Relaxed structures from a DFT study of the reaction N-GaEt2* + NH3 + NH3 → N-GaEt(NH2)* + C2H6 + NH3 (co-reactant's ligand exchange; following N-H* + GaEt3 → N-GaEt2* + C2H6; the grafted Ga is bonded to one N and one NH2 of the surface) on β-Si3N4(0001) with 6.0 NH2 and 6.0 NH per nm²

They can include metastable forms, forms that only their symmetry keeps from distorting, and reference structures, such as a clean host or a free molecule. Many lattices were held, and may come from another functional. Learned potentials proposed many of the starting structures, and made any amorphous part.

A slab (4 C, 1 Ga, 60 H, 71 N and 45 Si atoms), relaxed in r2SCAN+rVV10 with the first 60 atoms held:
181
Lattice="13.1581 0 0 -6.5791 11.3953 0 0 0 27.5" pbc="T T F"
H 10.907 0.976 6
H 6.859 1.361 6
H 1.971 1.461 6
H 4.328 4.775 6
H 0.28 5.159 6
H 8.55 5.26 6
H -2.251 8.573 6
H 6.859 8.958 6
H 1.971 9.058 6
H 4.546 1.866 6.36
H -0.657 2.727 6.36
H 9.268 3.005 6.359
H -2.033 5.664 6.36
H 5.922 6.525 6.36
H 2.69 6.803 6.359
H 4.546 9.463 6.36
H -0.657 10.323 6.36
H -3.89 10.602 6.359
N 8.772 0 7.197
Si 10.487 0.212 7.197
Si 7.731 1.378 7.197
Si 1.52 2.207 7.197
N -0.203 2.392 7.197
N 4.609 2.426 7.197
N 8.752 2.779 7.197
N 2.193 3.798 7.197
Si 3.908 4.011 7.197
Si 1.152 5.177 7.197
Si 8.099 6.006 7.197
N -1.97 6.225 7.197
N 6.376 6.19 7.197
N 2.173 6.577 7.197
N -4.386 7.597 7.197
Si -2.672 7.809 7.197
Si 7.731 8.975 7.197
Si 1.52 9.804 7.197
N -0.203 9.989 7.197
N 4.609 10.023 7.197
N -4.406 10.375 7.197
N 4.386 0 8.649
N 10.985 1.02 8.649
N 1.97 1.372 8.649
N 6.782 1.406 8.649
Si 5.059 1.591 8.649
Si -1.152 2.42 8.649
Si 9.251 3.586 8.649
N -2.193 3.798 8.649
N 4.406 4.818 8.649
N 0.203 5.205 8.649
N 8.549 5.171 8.649
Si -1.52 5.39 8.649
Si 5.427 6.218 8.649
Si 2.672 7.384 8.649
N 4.386 7.597 8.649
N -2.173 8.617 8.649
N 1.97 8.969 8.649
N 6.782 9.003 8.649
Si 5.059 9.188 8.649
Si -1.152 10.017 8.649
Si -3.908 11.183 8.649
Si 10.491 0.194 10.099
Si 7.738 1.384 10.091
Si 1.504 2.205 10.099
N -0.218 2.392 10.085
N 4.614 2.409 10.095
N 8.753 2.789 10.089
N 2.194 3.795 10.132
Si 3.914 3.996 10.1
Si 1.161 5.186 10.097
Si 8.089 6.01 10.102
N -1.959 6.218 10.09
N 6.363 6.19 10.094
N 2.185 6.583 10.087
N -4.375 7.599 10.139
Si -2.65 7.81 10.117
Si 7.742 8.985 10.1
Si 1.49 9.801 10.101
N -0.232 9.995 10.127
N 4.62 10.007 10.093
N -4.397 10.388 10.095
N 2.191 11.391 10.126
N 6.793 1.421 11.547
Si 5.068 1.576 11.55
Si -1.181 2.411 11.529
Si 9.24 3.602 11.543
N 0.214 5.216 11.547
Si -1.505 5.372 11.535
Si 2.668 7.398 11.543
N 1.941 8.963 11.544
N 10.994 0.996 11.551
N 1.934 1.369 11.556
N 10.953 3.795 11.61
N 4.423 4.785 11.559
N 8.519 5.169 11.557
Si 5.418 6.2 11.555
N 4.387 7.589 11.638
N -2.145 8.592 11.594
N 6.8 9.009 11.555
Si 5.079 9.175 11.551
Si -3.912 11.195 11.557
Si -1.134 10.013 11.653
N -2.198 11.394 11.659
N 4.539 2.425 12.947
N -0.19 2.469 12.905
N 8.774 2.711 12.926
N -2.03 6.203 12.922
N 6.418 6.217 12.942
N 2.201 6.487 12.911
N 4.571 10.027 12.935
N -4.395 10.304 12.934
Si 10.499 0.209 13.017
Si 7.766 1.336 12.968
Si 1.489 2.219 13.001
Si 3.888 4.013 13.016
Si 1.143 5.153 13.007
Si 8.111 5.995 13.024
Si -2.675 7.776 13.028
Si 7.73 8.946 13.015
Si 1.515 9.792 13.013
N -0.167 10.075 13.071
N 2.186 3.787 13.177
N 8.774 7.583 13.189
N 2.213 11.375 13.159
H 4.044 1.785 13.573
H 9.527 2.674 13.612
H -0.519 3.156 13.585
H -2.444 5.565 13.602
H 2.976 6.41 13.573
H 6.082 6.902 13.621
H 4.075 9.396 13.572
H -3.657 10.306 13.636
H 6.004 2.078 14.26
H 1.923 7.914 14.325
N 2.199 8.89 14.33
N 1.932 1.372 14.414
N 6.757 1.399 14.409
H 11.947 1.365 14.412
N 4.334 4.915 14.419
N 0.145 5.103 14.416
N 8.67 5.156 14.43
N 6.725 8.893 14.424
H 1.565 0.44 14.544
N 10.978 1.061 14.451
H 5.315 5.133 14.537
H -0.543 5.835 14.53
N -2.17 8.534 14.496
H 6.045 9.638 14.512
H 8.345 4.21 14.584
H -1.183 8.446 14.703
Ga -0.605 10.931 14.823
H 7.338 1.712 15.205
H 1.959 9.313 15.214
H -3.208 11.239 15.227
H 10.871 0.434 15.254
H 1.967 1.894 15.277
H 3.922 4.583 15.281
H 0.642 4.921 15.278
H 8.614 5.703 15.28
H -2.718 8.271 15.305
H 7.235 8.745 15.286
H 4.289 2.117 15.804
C -2.293 11.326 15.801
H 9.636 2.088 15.853
H 4.018 9.348 15.884
H 1.615 10.631 16.298
H 0.583 8.236 16.397
C 0.542 10.434 16.425
C 4.331 1.282 16.513
N 8.817 2.223 16.453
H -2.317 10.523 16.55
N 4.299 10.025 16.592
H 5.223 9.75 16.909
H 8.982 3.056 17.009
H 5.252 1.412 17.092
H 8.81 1.437 17.096
C 0.285 9.063 17.053
H 0.21 11.202 17.139
H 3.496 1.415 17.215
H -0.782 8.926 17.259
H 3.671 9.89 17.379
H 0.808 8.915 18.007

A slab (4 C, 1 Ga, 60 H, 71 N and 45 Si atoms), relaxed in r2SCAN+rVV10 with the first 60 atoms held:
181
Lattice="13.1581 0 0 -6.5791 11.3953 0 0 0 27.5" pbc="T T F"
H 10.907 0.976 6
H 6.859 1.361 6
H 1.971 1.461 6
H 4.328 4.775 6
H 0.28 5.159 6
H 8.55 5.26 6
H -2.251 8.573 6
H 6.859 8.958 6
H 1.971 9.058 6
H 4.546 1.866 6.36
H -0.657 2.727 6.36
H 9.268 3.005 6.359
H -2.033 5.664 6.36
H 5.922 6.525 6.36
H 2.69 6.803 6.359
H 4.546 9.463 6.36
H -0.657 10.323 6.36
H -3.89 10.602 6.359
N 8.772 0 7.197
Si 10.487 0.212 7.197
Si 7.731 1.378 7.197
Si 1.52 2.207 7.197
N -0.203 2.392 7.197
N 4.609 2.426 7.197
N 8.752 2.779 7.197
N 2.193 3.798 7.197
Si 3.908 4.011 7.197
Si 1.152 5.177 7.197
Si 8.099 6.006 7.197
N -1.97 6.225 7.197
N 6.376 6.19 7.197
N 2.173 6.577 7.197
N -4.386 7.597 7.197
Si -2.672 7.809 7.197
Si 7.731 8.975 7.197
Si 1.52 9.804 7.197
N -0.203 9.989 7.197
N 4.609 10.023 7.197
N -4.406 10.375 7.197
N 4.386 0 8.649
N 10.985 1.02 8.649
N 1.97 1.372 8.649
N 6.782 1.406 8.649
Si 5.059 1.591 8.649
Si -1.152 2.42 8.649
Si 9.251 3.586 8.649
N -2.193 3.798 8.649
N 4.406 4.818 8.649
N 0.203 5.205 8.649
N 8.549 5.171 8.649
Si -1.52 5.39 8.649
Si 5.427 6.218 8.649
Si 2.672 7.384 8.649
N 4.386 7.597 8.649
N -2.173 8.617 8.649
N 1.97 8.969 8.649
N 6.782 9.003 8.649
Si 5.059 9.188 8.649
Si -1.152 10.017 8.649
Si -3.908 11.183 8.649
Si 10.491 0.194 10.099
Si 7.738 1.384 10.091
Si 1.504 2.205 10.099
N -0.218 2.392 10.085
N 4.614 2.409 10.095
N 8.753 2.789 10.089
N 2.194 3.794 10.131
Si 3.914 3.996 10.1
Si 1.161 5.186 10.097
Si 8.089 6.01 10.102
N -1.958 6.218 10.09
N 6.362 6.19 10.094
N 2.185 6.583 10.087
N -4.375 7.599 10.139
Si -2.65 7.81 10.118
Si 7.742 8.985 10.1
Si 1.49 9.801 10.101
N -0.232 9.995 10.127
N 4.621 10.007 10.093
N -4.397 10.388 10.095
N 2.191 11.391 10.127
N 6.793 1.421 11.547
Si 5.069 1.576 11.55
Si -1.181 2.411 11.529
Si 9.241 3.602 11.543
N 0.215 5.215 11.546
Si -1.504 5.373 11.535
Si 2.668 7.398 11.544
N 1.941 8.964 11.544
N 10.994 0.996 11.552
N 1.933 1.369 11.557
N 10.953 3.796 11.609
N 4.422 4.784 11.559
N 8.52 5.169 11.557
Si 5.417 6.2 11.555
N 4.387 7.589 11.637
N -2.145 8.592 11.594
N 6.8 9.008 11.554
Si 5.079 9.175 11.55
Si -3.912 11.195 11.557
Si -1.133 10.013 11.654
N -2.197 11.393 11.659
N 4.539 2.425 12.947
N -0.192 2.468 12.906
N 8.775 2.711 12.925
N -2.029 6.204 12.921
N 6.418 6.216 12.941
N 2.199 6.487 12.91
N 4.573 10.027 12.932
N -4.395 10.304 12.933
Si 10.501 0.208 13.017
Si 7.768 1.336 12.968
Si 1.488 2.218 13.002
Si 3.887 4.013 13.016
Si 1.143 5.152 13.007
Si 8.111 5.996 13.024
Si -2.675 7.776 13.029
Si 7.729 8.946 13.015
Si 1.516 9.791 13.013
N -0.166 10.075 13.071
N 2.186 3.786 13.177
N 8.773 7.583 13.189
N 2.214 11.375 13.16
H 4.043 1.785 13.573
H 9.526 2.68 13.613
H -0.52 3.156 13.585
H -2.436 5.566 13.605
H 2.97 6.417 13.576
H 6.08 6.899 13.622
H 4.085 9.395 13.573
H -3.657 10.305 13.635
H 6.002 2.08 14.254
H 1.912 7.919 14.343
N 2.202 8.89 14.328
N 1.93 1.37 14.415
N 6.756 1.403 14.407
H 11.952 1.359 14.412
N 4.335 4.914 14.42
N 0.146 5.1 14.417
N 8.665 5.156 14.432
N 6.728 8.897 14.427
H 1.566 0.437 14.542
N 10.984 1.052 14.454
H 5.317 5.128 14.54
H -0.535 5.836 14.544
N -2.174 8.532 14.498
H 6.058 9.651 14.525
H 8.331 4.214 14.59
H -1.189 8.443 14.718
Ga -0.6 10.934 14.822
H 7.337 1.72 15.202
H 1.988 9.328 15.212
H -3.202 11.239 15.214
H 10.887 0.416 15.251
H 1.962 1.89 15.28
H 3.921 4.583 15.282
H 0.639 4.893 15.275
H 8.606 5.709 15.278
H -2.734 8.286 15.304
H 7.246 8.746 15.284
H 4.301 2.11 15.82
H 9.64 2.078 15.828
C -2.292 11.319 15.797
H 4.072 9.288 15.896
H 1.631 10.664 16.273
N 8.832 2.269 16.426
H 0.622 8.259 16.418
C 0.562 10.457 16.417
C 4.325 1.268 16.521
H -2.323 10.509 16.538
N 4.31 9.991 16.595
H 9.013 3.144 16.907
H 5.199 9.713 16.999
H 5.234 1.388 17.121
H 8.825 1.541 17.135
C 0.324 9.092 17.066
H 0.232 11.231 17.127
H 3.477 1.399 17.207
H -0.739 8.949 17.289
H 3.618 9.902 17.332
H 0.861 8.961 18.015

A slab (4 C, 1 Ga, 54 H, 69 N and 45 Si atoms), relaxed in r2SCAN+rVV10 with the first 60 atoms held:
173
Lattice="13.1581 0 0 -6.5791 11.3953 0 0 0 27.5" pbc="T T F"
H 10.907 0.976 6
H 6.859 1.361 6
H 1.971 1.461 6
H 4.328 4.775 6
H 0.28 5.159 6
H 8.55 5.26 6
H -2.251 8.573 6
H 6.859 8.958 6
H 1.971 9.058 6
H 4.546 1.866 6.36
H -0.657 2.727 6.36
H 9.268 3.005 6.359
H -2.033 5.664 6.36
H 5.922 6.525 6.36
H 2.69 6.803 6.359
H 4.546 9.463 6.36
H -0.657 10.323 6.36
H -3.89 10.602 6.359
N 8.772 0 7.197
Si 10.487 0.212 7.197
Si 7.731 1.378 7.197
Si 1.52 2.207 7.197
N -0.203 2.392 7.197
N 4.609 2.426 7.197
N 8.752 2.779 7.197
N 2.193 3.798 7.197
Si 3.908 4.011 7.197
Si 1.152 5.177 7.197
Si 8.099 6.006 7.197
N -1.97 6.225 7.197
N 6.376 6.19 7.197
N 2.173 6.577 7.197
N -4.386 7.597 7.197
Si -2.672 7.809 7.197
Si 7.731 8.975 7.197
Si 1.52 9.804 7.197
N -0.203 9.989 7.197
N 4.609 10.023 7.197
N -4.406 10.375 7.197
N 4.386 0 8.649
N 10.985 1.02 8.649
N 1.97 1.372 8.649
N 6.782 1.406 8.649
Si 5.059 1.591 8.649
Si -1.152 2.42 8.649
Si 9.251 3.586 8.649
N -2.193 3.798 8.649
N 4.406 4.818 8.649
N 0.203 5.205 8.649
N 8.549 5.171 8.649
Si -1.52 5.39 8.649
Si 5.427 6.218 8.649
Si 2.672 7.384 8.649
N 4.386 7.597 8.649
N -2.173 8.617 8.649
N 1.97 8.969 8.649
N 6.782 9.003 8.649
Si 5.059 9.188 8.649
Si -1.152 10.017 8.649
Si -3.908 11.183 8.649
N 8.77 0.001 10.135
Si 10.492 0.2 10.101
Si 7.736 1.393 10.108
Si 1.505 2.208 10.1
N -0.218 2.394 10.093
N 4.616 2.412 10.091
N 8.761 2.793 10.094
N 2.193 3.799 10.134
Si 3.914 3.998 10.101
Si 1.159 5.19 10.102
Si 8.085 6.005 10.103
N -1.962 6.213 10.094
N 6.36 6.19 10.095
N 2.181 6.591 10.095
N -4.386 7.596 10.134
Si -2.665 7.798 10.102
Si 7.737 8.986 10.102
Si 1.506 9.805 10.102
N -0.219 9.989 10.094
N 4.615 10.009 10.094
N -4.4 10.388 10.093
Si 5.074 1.584 11.548
N 10.996 1 11.553
N 1.945 1.373 11.555
N 6.796 1.435 11.568
Si -1.165 2.409 11.551
Si 9.25 3.601 11.555
N -2.19 3.801 11.641
N 4.416 4.796 11.557
N 0.215 5.223 11.556
N 8.529 5.172 11.557
Si -1.504 5.387 11.555
Si 5.416 6.206 11.556
Si 2.666 7.401 11.556
N 4.385 7.595 11.647
N -2.165 8.598 11.557
N 1.948 8.974 11.559
N 6.793 9.017 11.556
Si 5.073 9.182 11.555
Si -1.164 10.006 11.554
Si -3.915 11.197 11.554
N -2.196 11.394 11.642
N -0.161 2.43 12.934
N 4.51 2.429 12.927
N 8.784 2.718 12.937
N -2.022 6.248 12.938
N 6.421 6.222 12.938
N 2.183 6.517 12.936
N -0.156 10.036 12.934
N 4.556 10.043 12.936
N -4.401 10.317 12.935
Si 10.481 0.226 13.017
Si 7.731 1.375 13.044
Si 1.528 2.212 13.013
Si 3.89 4.023 13.015
Si 1.142 5.163 13.018
Si 8.115 6.006 13.02
Si -2.683 7.822 13.018
Si 7.722 8.958 13.018
Si 1.539 9.815 13.02
N 8.778 0.004 13.194
N 2.187 3.799 13.185
N 8.771 7.596 13.187
H 3.995 1.801 13.551
H 9.553 2.664 13.607
H -0.5 3.113 13.612
H -2.449 5.613 13.614
H 2.947 6.462 13.612
H 6.082 6.903 13.619
H 4.135 9.412 13.619
H -3.64 10.265 13.613
H -0.499 10.712 13.617
H 5.825 1.866 14.172
N 10.952 1.131 14.41
N 2.098 1.371 14.411
N 6.706 1.406 14.416
N 4.348 4.916 14.419
N 0.138 5.097 14.422
N 8.671 5.16 14.42
N -2.23 8.73 14.42
N 6.721 8.896 14.425
N 2.075 8.951 14.416
H 1.79 0.416 14.538
H 11.938 1.336 14.505
H 8.378 4.195 14.512
H 5.332 5.119 14.537
H -0.538 5.84 14.544
H 1.78 7.985 14.487
H -1.243 8.929 14.529
H 6.047 9.64 14.547
H 10.557 0.796 15.278
H 2.052 1.898 15.274
H 3.931 4.584 15.28
H 0.632 4.896 15.282
H 8.572 5.666 15.291
H -2.634 8.39 15.283
H 7.219 8.701 15.283
H 1.951 9.441 15.292
Ga 6.897 1.391 16.239
H 2.873 10.826 16.4
H 9.338 1.955 16.597
H 4.486 0.809 16.684
H 4.748 2.513 16.944
C 8.641 1.319 17.155
C 5.163 1.521 17.172
C 2.657 11.317 17.354
H 1.98 10.658 17.908
H 3.599 11.35 17.914
H 8.502 1.799 18.131
C 5.215 1.291 18.68
H 5.596 0.293 18.92
H 4.23 1.379 19.153
H 5.875 2.009 19.175

A slab (2 C, 1 Ga, 51 H, 70 N and 45 Si atoms), relaxed in r2SCAN+rVV10 with the first 60 atoms held:
169
Lattice="13.1581 0 0 -6.5791 11.3953 0 0 0 27.5" pbc="T T F"
H 10.907 0.976 6
H 6.859 1.361 6
H 1.971 1.461 6
H 4.328 4.775 6
H 0.28 5.159 6
H 8.55 5.26 6
H -2.251 8.573 6
H 6.859 8.958 6
H 1.971 9.058 6
H 4.546 1.866 6.36
H -0.657 2.727 6.36
H 9.268 3.005 6.359
H -2.033 5.664 6.36
H 5.922 6.525 6.36
H 2.69 6.803 6.359
H 4.546 9.463 6.36
H -0.657 10.323 6.36
H -3.89 10.602 6.359
N 8.772 0 7.197
Si 10.487 0.212 7.197
Si 7.731 1.378 7.197
Si 1.52 2.207 7.197
N -0.203 2.392 7.197
N 4.609 2.426 7.197
N 8.752 2.779 7.197
N 2.193 3.798 7.197
Si 3.908 4.011 7.197
Si 1.152 5.177 7.197
Si 8.099 6.006 7.197
N -1.97 6.225 7.197
N 6.376 6.19 7.197
N 2.173 6.577 7.197
N -4.386 7.597 7.197
Si -2.672 7.809 7.197
Si 7.731 8.975 7.197
Si 1.52 9.804 7.197
N -0.203 9.989 7.197
N 4.609 10.023 7.197
N -4.406 10.375 7.197
N 4.386 0 8.649
N 10.985 1.02 8.649
N 1.97 1.372 8.649
N 6.782 1.406 8.649
Si 5.059 1.591 8.649
Si -1.152 2.42 8.649
Si 9.251 3.586 8.649
N -2.193 3.798 8.649
N 4.406 4.818 8.649
N 0.203 5.205 8.649
N 8.549 5.171 8.649
Si -1.52 5.39 8.649
Si 5.427 6.218 8.649
Si 2.672 7.384 8.649
N 4.386 7.597 8.649
N -2.173 8.617 8.649
N 1.97 8.969 8.649
N 6.782 9.003 8.649
Si 5.059 9.188 8.649
Si -1.152 10.017 8.649
Si -3.908 11.183 8.649
Si 10.491 0.192 10.097
Si 7.739 1.386 10.087
Si 1.507 2.206 10.099
N -0.217 2.386 10.088
N 4.614 2.412 10.094
N 8.754 2.788 10.09
N 2.195 3.796 10.127
Si 3.914 4 10.099
Si 1.162 5.187 10.097
Si 8.089 6.012 10.1
N -1.959 6.216 10.088
N 6.362 6.193 10.093
N 2.184 6.587 10.09
N -4.377 7.6 10.127
Si -2.653 7.809 10.121
Si 7.742 8.984 10.101
Si 1.491 9.801 10.101
N -0.232 9.994 10.123
N 4.618 10.007 10.094
N -4.396 10.39 10.1
N 2.189 11.392 10.129
N 10.989 0.993 11.55
N 6.791 1.422 11.544
Si 5.065 1.578 11.545
Si -1.179 2.404 11.533
Si 9.239 3.608 11.544
N 0.215 5.207 11.544
Si -1.505 5.366 11.53
Si 2.67 7.402 11.548
N 1.948 8.97 11.546
N 1.95 1.377 11.56
N 10.954 3.787 11.608
N 4.418 4.796 11.554
N 8.518 5.17 11.551
Si 5.421 6.207 11.556
N 4.389 7.596 11.645
N -2.151 8.587 11.599
N 6.8 9.013 11.552
Si 5.084 9.181 11.556
Si -1.143 10.001 11.64
Si -3.912 11.192 11.565
N 4.384 -0.001 11.666
N -0.19 2.444 12.916
N 4.552 2.445 12.942
N 8.764 2.723 12.934
N -2.019 6.191 12.912
N 6.421 6.207 12.942
N 2.185 6.504 12.918
N 4.583 10.042 12.942
N -4.414 10.328 12.95
Si 10.496 0.213 13.015
Si 7.772 1.345 12.952
Si 1.495 2.226 12.997
Si 3.886 4.031 13.012
Si 1.136 5.161 13.009
Si 8.119 6.008 13.019
Si 7.732 8.953 13.016
Si 1.521 9.788 13.016
N -0.162 10.069 13.044
N -4.385 7.594 13.138
Si -2.668 7.756 13.055
N 2.186 3.795 13.172
N 2.208 11.381 13.174
H 4.061 1.818 13.578
H 9.537 2.662 13.599
H -0.524 3.13 13.594
H -2.419 5.557 13.603
H 2.949 6.443 13.593
H 6.096 6.902 13.618
H 4.118 9.409 13.6
H -3.761 10.425 13.732
H 5.982 2.085 14.244
N 10.913 1.131 14.421
N 6.726 1.391 14.39
N 4.332 4.924 14.418
N 0.144 5.09 14.421
N 8.696 5.197 14.422
H 1.916 7.956 14.436
N 2.195 8.924 14.352
N 6.741 8.863 14.426
N 1.945 1.407 14.452
H 11.89 1.366 14.543
H 5.306 5.171 14.534
H 1.528 0.494 14.591
H 8.398 4.258 14.634
H -0.558 5.807 14.553
N -2.152 8.26 14.604
H 6.05 9.587 14.567
H -1.144 8.253 14.719
Ga -0.619 10.893 14.743
H 3.591 0.463 14.913
H -2.518 9.135 14.983
H 7.264 1.642 15.216
H 8.839 5.768 15.243
H 2.121 9.399 15.239
H 10.512 0.771 15.278
H 1.819 1.984 15.275
H 3.914 4.61 15.284
H 0.648 4.907 15.279
H 7.243 8.647 15.278
N -2.427 11.083 15.259
H -2.46 11.151 16.273
C 0.338 10.478 16.447
H 1.412 10.703 16.379
H 0.501 8.296 16.46
C 0.106 9.107 17.082
H -0.059 11.251 17.125
H -0.962 8.905 17.21
H 0.577 9.015 18.067

A slab (2 C, 1 Ga, 51 H, 70 N and 45 Si atoms), relaxed in r2SCAN+rVV10 with the first 60 atoms held:
169
Lattice="13.1581 0 0 -6.5791 11.3953 0 0 0 27.5" pbc="T T F"
H 10.907 0.976 6
H 6.859 1.361 6
H 1.971 1.461 6
H 4.328 4.775 6
H 0.28 5.159 6
H 8.55 5.26 6
H -2.251 8.573 6
H 6.859 8.958 6
H 1.971 9.058 6
H 4.546 1.866 6.36
H -0.657 2.727 6.36
H 9.268 3.005 6.359
H -2.033 5.664 6.36
H 5.922 6.525 6.36
H 2.69 6.803 6.359
H 4.546 9.463 6.36
H -0.657 10.323 6.36
H -3.89 10.602 6.359
N 8.772 0 7.197
Si 10.487 0.212 7.197
Si 7.731 1.378 7.197
Si 1.52 2.207 7.197
N -0.203 2.392 7.197
N 4.609 2.426 7.197
N 8.752 2.779 7.197
N 2.193 3.798 7.197
Si 3.908 4.011 7.197
Si 1.152 5.177 7.197
Si 8.099 6.006 7.197
N -1.97 6.225 7.197
N 6.376 6.19 7.197
N 2.173 6.577 7.197
N -4.386 7.597 7.197
Si -2.672 7.809 7.197
Si 7.731 8.975 7.197
Si 1.52 9.804 7.197
N -0.203 9.989 7.197
N 4.609 10.023 7.197
N -4.406 10.375 7.197
N 4.386 0 8.649
N 10.985 1.02 8.649
N 1.97 1.372 8.649
N 6.782 1.406 8.649
Si 5.059 1.591 8.649
Si -1.152 2.42 8.649
Si 9.251 3.586 8.649
N -2.193 3.798 8.649
N 4.406 4.818 8.649
N 0.203 5.205 8.649
N 8.549 5.171 8.649
Si -1.52 5.39 8.649
Si 5.427 6.218 8.649
Si 2.672 7.384 8.649
N 4.386 7.597 8.649
N -2.173 8.617 8.649
N 1.97 8.969 8.649
N 6.782 9.003 8.649
Si 5.059 9.188 8.649
Si -1.152 10.017 8.649
Si -3.908 11.183 8.649
Si 10.493 0.192 10.097
Si 7.74 1.384 10.089
Si 1.506 2.208 10.106
N -0.219 2.394 10.087
N 4.618 2.413 10.095
N 8.75 2.793 10.093
N 2.195 3.798 10.122
Si 3.914 3.999 10.102
Si 1.161 5.186 10.098
Si 8.086 6.01 10.102
N -1.959 6.217 10.093
N 6.36 6.188 10.097
N 2.186 6.584 10.089
N -4.378 7.598 10.138
Si -2.655 7.806 10.111
Si 7.742 8.985 10.102
Si 1.498 9.799 10.098
N -0.224 9.992 10.113
N 4.623 10.006 10.097
N -4.398 10.388 10.095
N 2.192 11.391 10.125
N 10.985 1.001 11.545
N 6.793 1.409 11.546
Si 5.068 1.577 11.547
Si -1.184 2.415 11.53
N 0.214 5.211 11.547
Si -1.502 5.38 11.545
Si 2.67 7.392 11.55
N 1.956 8.964 11.539
N 4.384 -0.001 11.64
N 1.941 1.382 11.564
Si 9.235 3.606 11.55
N 10.946 3.802 11.622
N 4.425 4.78 11.565
N 8.52 5.176 11.562
Si 5.418 6.196 11.563
N 4.39 7.588 11.649
N -2.152 8.601 11.577
N 6.806 9.004 11.559
Si 5.086 9.174 11.556
Si -1.139 10.014 11.614
Si -3.916 11.207 11.553
N -0.209 2.448 12.91
N 8.756 2.714 12.938
N -2.016 6.232 12.931
N 6.424 6.22 12.948
N 2.181 6.492 12.918
N 4.591 10.042 12.941
N -4.399 10.318 12.925
Si 10.503 0.215 13.01
Si 7.766 1.326 12.959
Si 1.467 2.203 13.039
N 4.566 2.421 12.955
Si 3.886 3.997 13.02
Si 1.146 5.135 13.009
Si 8.118 6.012 13.026
Si -2.673 7.804 13.017
Si 7.734 8.965 13.025
Si 1.528 9.783 13.005
N -0.157 10.05 13.014
N 2.191 3.77 13.153
N -4.376 7.6 13.199
N 2.217 11.371 13.164
H 4.201 1.749 13.636
H 9.539 2.636 13.593
H -0.546 3.12 13.599
H -2.434 5.597 13.612
H 2.945 6.433 13.594
H 6.083 6.907 13.622
H 4.113 9.412 13.592
H -3.795 10.525 13.716
N 2.199 8.921 14.343
N 10.907 1.13 14.421
N 6.764 1.315 14.427
H 6.052 2.046 14.369
N 4.323 4.899 14.425
N 0.158 5.053 14.416
N 8.69 5.171 14.424
H 1.916 7.956 14.447
N 6.74 8.898 14.434
N 1.65 1.405 14.54
H 8.405 4.207 14.533
N -2.105 8.568 14.498
H 1.091 0.556 14.556
H 11.874 1.392 14.56
H 5.297 5.134 14.562
H -0.526 5.768 14.609
H 6.033 9.611 14.552
H -1.159 8.259 14.706
Ga -0.713 10.773 14.715
H 2.595 1.117 14.805
N 4.189 0.176 15.168
H 7.355 1.488 15.237
H 0.59 4.677 15.249
H 2.161 9.405 15.227
H 10.502 0.765 15.275
H 3.875 4.603 15.282
H 8.608 5.685 15.291
H -2.692 8.289 15.28
H 7.215 8.683 15.3
H -2.953 10.86 15.631
H 4.386 0.846 15.913
H 0.339 9.094 16.411
C 0.206 10.183 16.399
H 1.219 10.608 16.423
H 5.926 0.318 17.706
H -1.555 10.207 17.691
C -0.543 10.624 17.657
H -0.033 10.312 18.576
